Simulation summary

We ran r2SCAN+rVV10 on Tl3Pu2VSe6 in C2/m and found that its spin polarization of the current is 100 %.

When rhombohedral ThTa₆Cl₁₈ in R-3, No. 148 is calculated with r2SCAN+rVV10, the unsigned quadrupole coupling constant (QCC) of Ta is 417 MHz and the frequency of the uppermost Ta NQR line is 89.4 MHz.

We ran r2SCAN on trigonal PbGe₄O₉ in P321, No. 150 and found that its density-of-states mass of conduction electrons is 0.81 m_0, its CB effective density of states at 300 K is 1.8e+19 cm^-3, its energy of the next conduction band above the lowest one is 0.49 eV, its valence-band hole effective mass is 8.0 m_0, its hole DOS effective mass is 11 m_0 and its VB effective density of states at 300 K is 8.8e+20 cm^-3.

When monoclinic La₄RhPtTe₂ in P2/m, No. 10 is calculated with r2SCAN+rVV10, the ωp is 2.81 eV, the r.m.s. Fermi speed is 3.35 ×10⁵ m/s, the product of resistivity and mean free path is 23.7 ×10⁻¹⁶ Ω m², the minimum unscreened plasma frequency is 2.73 eV, the plasma frequency along the direction where it is highest is 2.95 eV and the ρ0λ along the best axis is 22.2 ×10⁻¹⁶ Ω m².